Formula; Symmetry; Case; Functional; Remark; Surface formation energy [J/m^2]
ordered Hf₀.₅Ti₀.₅N; R3̄m, no. 166; (101̄4)-oriented surface; r2SCAN+rVV10; -; 1.86
La₃GaC; Pm3̄m, no. 221; (210)-oriented surface; r2SCAN meta-GGA; -; 0.83
Co₃Be₅; Cmmm, no. 65; (111)-oriented surface, treated as non-magnetic; r2SCAN meta-GGA; -; 3.04
NbWMo; Fmm2, no. 42; (001)-oriented surface; r2SCAN meta-GGA; -; 2.80
La2WO6; Pmn21; (010) surface; r2SCAN meta-GGA; -; 0.65
Cu₂ZnSnTe₂Se₂; C2, no. 5; (130)-oriented surface; r2SCAN+rVV10; -; 0.51
Nb₃₆MnSi₂₃; Pmm2, no. 25; (111)-oriented surface; r2SCAN meta-GGA; -; 2.40
Cu₆ZnAl₃; P2₁/m, no. 11; (101)-oriented surface; r2SCAN meta-GGA; -; 1.22
Ta₂Cr₂C₃; C2/m, no. 12; (311̄)-oriented surface; r2SCAN meta-GGA; -; 1.95
V₁₂Ga₃Ge; Pmmm, no. 47; (100)-oriented surface; r2SCAN meta-GGA; -; 2.23
dolomite-type MgSn(BO₃)₂; -; (011̄2)-oriented surface; r2SCAN meta-GGA; -; 1.11
Hf₃TaAl₂C₂; P3m1, no. 156; (011̄1)-oriented surface; r2SCAN meta-GGA; -; 2.23
AgGeSiP3; Cc; (021) surface; r2SCAN meta-GGA; -; 0.73
La4O4SeS2; Amm2; (013) surface; r2SCAN meta-GGA; -; 0.75
Zr₄RuTe₄; I4/m, no. 87; (110)-oriented surface; r2SCAN meta-GGA; -; 0.41
ZrCuSiAs; P4/nmm, no. 129; (113)-oriented surface; r2SCAN meta-GGA; -; 1.52
BaIrAs; P2₁3, no. 198; (100)-oriented surface; r2SCAN+rVV10; -; 1.22
Ag₂HgGeSe₄; I4̄2m, no. 121; (101)-oriented surface; r2SCAN meta-GGA; -; 0.25
realgar (As₄S₄); P2₁/c, no. 14; (010)-oriented surface; r2SCAN+rVV10; -; 0.17
Mo₇Cr; R3̄m, no. 166; (011̄1)-oriented surface; r2SCAN meta-GGA; -; 3.19
stannite Cu₂HgGeTe₄; -; (001)-oriented surface, alternate slab termination; r2SCAN meta-GGA; -; 0.49
Rb2Hg3Se4; Ibam; (010) surface; r2SCAN+rVV10; -; 0.29
Co₃Os₄; R3̄m, no. 166; (112̄6)-oriented surface; r2SCAN meta-GGA; perhaps lowered by a distortion; 2.41
Sr2PdCu; P21/m; (100) surface; r2SCAN+rVV10; -; 0.48